Computed values

| Crystal | Space group | Case | Theory | Result |
|---|---|---|---|---|
| monoclinic Fe2IrAu | #12 | - | r2SCAN | magnetic moment 1.80 Bohr magnetons per atom |
| tetragonal Al3AsSb2 | #119 | -3.6% biaxial strain parallel to (001), zero out-of-plane strain | HSE06 | calculated lowest direct band-gap energy E_dir 1.640 eV |